Calculated properties

* a-HfO2 (6.7 OH/nm²), C atom (bonded to 2 H, C and S) of intact adsorbed EtSH, coverage 0.84 per nm²: HSE06 ΔSCF on r2SCAN+rVV10 geometries (remark: not checked against measurements; one small patch, and a learned potential made the glass) core-level C 1s binding-energy shift (relative to C bonded to 2 H, C and S in gaseous EtSH) -1.08 eV
* pristine Ru(0001), C atom (in C4H9S; bonded to 2 H, C and S) of reacted BuSH (split into C4H9S (on Ru) and H (on Ru)), coverage 0.99 per nm²: r2SCAN ΔSCF on r2SCAN+rVV10 geometries (remark: not checked against measurements; other products may be lower) core-level C 1s binding-energy shift (relative to C bonded to 2 H, C and S in gaseous BuSH, after adding the adsorbate-free surface's work function) -1.37 eV, initial-state part of the C 1s shift (relative to C bonded to 2 H, C and S in gaseous BuSH, after adding the adsorbate-free surface's work function) 1.41 eV, final-state (screening) part of the C 1s shift (relative to C bonded to 2 H, C and S in gaseous BuSH, after adding the adsorbate-free surface's work function) -2.78 eV
* Ir(111), with a quarter layer of O in fcc hollows (2×2), C atom (bonded to H, C and N, and to Ir of the surface) of intact adsorbed pyrrole, coverage 0.98 per nm²: r2SCAN ΔSCF on r2SCAN+rVV10 geometries (remark: not checked against measurements; a bond of the surface opens) core-level C 1s binding-energy shift (relative to C bonded to H, N and C in gaseous pyrrole, after adding the adsorbate-free surface's work function) 0.03 eV, initial-state part of the C 1s shift (relative to C bonded to H, N and C in gaseous pyrrole, after adding the adsorbate-free surface's work function) 2.96 eV, final-state (screening) part of the C 1s shift (relative to C bonded to H, N and C in gaseous pyrrole, after adding the adsorbate-free surface's work function) -2.93 eV
* pristine W(110), C atom (in C2H6Al; bonded to 3 H and Al) of the adsorbed product of the step AlMe3 → AlMe2* + Me*, coverage 0.88 per nm²: r2SCAN ΔSCF on r2SCAN+rVV10 geometries (remark: not checked against measurements; the product may have lower forms) C 1s core-level shift (CLS) referenced to C coordinated by 3 H and Al in the free AlMe3 molecule, aligned to the vacuum level by adding the adsorbate-free surface's work function -1.28 eV, initial-state part of the C 1s shift (relative to C bonded to 3 H and Al in gaseous AlMe3, after adding the adsorbate-free surface's work function) 0.83 eV, final-state (screening) part of the C 1s shift (relative to C bonded to 3 H and Al in gaseous AlMe3, after adding the adsorbate-free surface's work function) -2.11 eV
* (101) face of alpha-cristobalite SiO2 carrying 4.9 hydroxyls per square nanometre as single silanols, C atom (bonded to H and 2 C; one of 4 alike) of intact adsorbed ScCp3, coverage 0.61 per nm²: PBEsol ΔSCF on r2SCAN+rVV10 geometries (remark: not checked against measurements; partly dissociated, with a bond stretched by over 18%) core-level C 1s binding-energy shift (relative to C bonded to H, 2 C and Sc in gaseous ScCp3) -1.19 eV
* pristine Co(0001), C atom (in C6H6N; bonded to N and 2 C, and to Co of the surface) of the adsorbed product of the step aniline → NHPh* + H* (aniline dissociates at a bond to H), coverage 1.19 per nm²: r2SCAN ΔSCF on r2SCAN+rVV10 geometries (remark: not checked against measurements; the product may have lower forms) core-level C 1s binding-energy shift (relative to C bonded to N and 2 C in gaseous aniline, after adding the adsorbate-free surface's work function) -0.98 eV, initial-state part of the C 1s shift (relative to C bonded to N and 2 C in gaseous aniline, after adding the adsorbate-free surface's work function) 2.04 eV, final-state (screening) part of the C 1s shift (relative to C bonded to N and 2 C in gaseous aniline, after adding the adsorbate-free surface's work function) -3.02 eV
* SiO2 on 4H-SiC(0001) and (000-1) (model 3), C atom (bonded to 4 Si at 1.88 to 2.02 Å; 2.0 Å from the defect's centre; 1.2 Å into the 4H-SiC from the interface at the Si face (0001) of 4H-SiC) at a Si dangling bond (backed by three C) (charge -1; 0.4 Å into the 4H-SiC from the interface at the Si face (0001) of 4H-SiC) in a stack: HSE06 ΔSCF (remark: atoms' shifts narrowly missed their lab check; one small model of the interface) ΔEB(C 1s) relative to the mean EB inside the 4H-SiC without the defect -0.57 eV
* silicon (100) surface (2×1) whose dimers each carry one hydrogen atom and one OH group, with all the groups on the same side of the row, C atom (in C12H33HfN4; bonded to 2 H, N and C; C-N 1.45 Å, C-C 1.53 Å; one of 3 alike) of reacted Hf(NEtMe)4 (turned into C12H33HfN4 (with H from the slab, on O)), coverage 0.42 per nm²: r2SCAN ΔSCF on r2SCAN+rVV10 geometries (remark: not checked against measurements; other products may be lower) C 1s core-level shift with respect to C bound to 2 H, N and C in gaseous TEMAH -0.57 eV, initial-state part of the C 1s shift (relative to C bonded to 2 H, N and C in gaseous Hf(NEtMe)4) 0.30 eV, final-state (screening) part of the C 1s shift (relative to C bonded to 2 H, N and C in gaseous Hf(NEtMe)4) -0.87 eV
* 4H-SiC [P63mc], H-B pair (H_i–B_Si), 4H polytype, charge 0, on the Si site with 4 C at 1.89 to 1.90 Å, atom: C with 1 H at 1.09 Å and 3 Si at 1.86 Å, 1.1 Å from the defect: r2SCAN ΔSCF (remark: such values missed their lab check; it made C-H's shift too negative; r2SCAN's shift here is over 25% off that measured for like bonds) C 1s core-level shift relative to the same site in the perfect crystal 0.07 eV, ΔEB(C 1s) relative to the perfect-crystal C site average 0.05 eV
* β-Si3N4(0001) with 6.0 NH2 and 6.0 NH per nm², C atom (in C5H7O2, which has no bond to the surface; bonded to O and 2 C; one of 2 alike) of reacted acetylacetone (enol) (split into C5H7O2 (with no bond to the surface) and H (on N)), coverage 0.67 per nm²: PBEsol ΔSCF on r2SCAN+rVV10 geometries (remark: not checked against measurements; other products may be lower) C 1s binding energy shift vs. gas-phase acetylacetone (reference C bonded to O and 2 C, bond lengths to non-H atoms 1.31, 1.38 and 1.49 Å) -2.41 eV
* pristine (010) facet of Pnma NiSi (smallest lattice constant b), C atom (bonded to H and 2 C, and to Si of the surface) of intact adsorbed MgCp2, coverage 0.89 per nm²: PBEsol ΔSCF on r2SCAN+rVV10 geometries (remark: not checked against measurements; the thin slab distorts; the surface is metastable, as it has a lower form; partly dissociated, with a bond stretched by over 18%; at best metastable, as a reacted form is lower) core-level C 1s binding-energy shift (relative to C bonded to H, 2 C and Mg in gaseous MgCp2, after adding the adsorbate-free surface's work function) -0.90 eV
* C [Fd-3m], interstitial B (B_i), charge +1, atom: C with 4 C at 1.40 to 1.58 Å, 2.2 Å from the defect: PBEsol ΔSCF on r2SCAN geometries (remark: such values missed their lab check) C 1s XPS chemical shift relative to the defect-free host 1.26 eV
* clean amorphous Al2O3 surface, C atom (bonded to 3 H and Al; one of 2 alike) of intact adsorbed AlMe2Cl, coverage 0.90 per nm²: PBEsol ΔSCF on r2SCAN+rVV10 geometries (remark: not checked against measurements; one small patch, and a learned potential made the glass; at best metastable, as a reacted form is lower) C 1s photoelectron binding-energy shift ΔEb, taking C bonded to 3 H and Al in gaseous AlCl(CH3)2 as zero -1.08 eV
* pristine (001) facet of C54-type TiSi2, C atom (bonded to 2 H and 2 C; one of 2 alike) of intact adsorbed BuSH, coverage 0.64 per nm²: RPBE ΔSCF on r2SCAN+rVV10 geometries (remark: not checked against measurements; the thin slab distorts; the surface is metastable, as it has a lower form; the hole is probably overscreened in this small cell) core-level C 1s binding-energy shift (relative to C bonded to 2 H and 2 C in gaseous BuSH, 1.52 and 1.53 Å from its heavy neighbours, after adding the adsorbate-free surface's work function) -1.19 eV
* bare RuAl(110), C atom (bonded to 3 H and C; one of 2 alike) of intact adsorbed iPrOH, coverage 1.00 per nm²: r2SCAN ΔSCF on r2SCAN+rVV10 geometries (remark: not checked against measurements) core-level C 1s binding-energy shift (relative to C bonded to 3 H and C in gaseous iPrOH, after adding the adsorbate-free surface's work function) -1.02 eV, initial-state part of the C 1s shift (relative to C bonded to 3 H and C in gaseous iPrOH, after adding the adsorbate-free surface's work function) 1.41 eV, final-state (screening) part of the C 1s shift (relative to C bonded to 3 H and C in gaseous iPrOH, after adding the adsorbate-free surface's work function) -2.43 eV
* bare Mo(110), C atom (in C2H5; bonded to 3 H and C, and to Mo of the surface) of the adsorbed product of the step ZnEt2 → ZnEt* + Et*, coverage 0.89 per nm²: PBEsol ΔSCF on r2SCAN+rVV10 geometries (remark: not checked against measurements; the product may have lower forms) C 1s XPS chemical shift from C bound to 3 H and one C in gas-phase Zn(C2H5)2, with the work function of the surface before adsorption added -0.72 eV